DFT results

crystal	symmetry	system	theory	remark	net spin moment [Bohr magnetons per atom]
TiW3Co8	P-4m2	keeping the TiNb3Co8 lattice	DFT-PBEsol	doubtful	0.3